Calculated properties

Within r²SCAN+rVV10, a surface O atom (bonded to 3 Hf, and to Si of the adsorbate; 1.4 Å below the adsorbate-free surface's top heavy atom) beside reacted SiCl4 (split into Cl3Si (on Hf and O) and Cl (with no bond to the surface)) on hydroxyl-terminated monoclinic HfO2 (-111) (terminal OH: 2.3 nm⁻², bridging OH: 2.3 nm⁻², H2O: 2.3 nm⁻²) (adsorbate coverage of 0.76 per nm²) (remark: other products may be lower) is found to have a shortest bond length O-Hf of 2.30 Å, a longest bond length O-Hf of 2.32 Å and a bond length O-Si (to the adsorbate) of 1.79 Å.